Computed values

When inverse Heusler Mn2CoAl is calculated with PBEsol (remark: doubtful), the min. optical phonon freq. at Γ (imag. as negative) is 258.3 cm⁻¹.
When Si1 Sn1 (Pmma) (-2.4% isotropic strain within the (001) plane) is calculated with optB86b-vdW (remark: doubtful), the min. optical phonon freq. at Γ (imag. as negative) is 12.63 cm⁻¹.
When alpha-germanium(II) telluride (R3m) (uniaxial [11-20] strain of +1.5%) is calculated with LDA, the min. optical phonon freq. at Γ (imag. as negative) is 67.86 cm⁻¹.
When 2H-copper indium oxide (P6_3/mmc) (+3.6% isotropic strain within the (0001) plane) is calculated with r2SCAN+D3(BJ), the min. optical phonon freq. at Γ (imag. as negative) is 33.60 cm⁻¹.